Computed values

According to SCAN0, Pd2Ge2SeS (P21, #4) (remark: doubtful: it includes the strain energy of another functional's geometry) has a PdGeS–PdGeSe mixing energy (Pca21 endmembers as reference) of 9.311 meV atom⁻¹.